Calculated properties

tetragonal GaBP2 in P-4m2
functional: r2SCAN+rVV10
orientationally averaged effective hole mass (harmonic average): 0.243 mₑ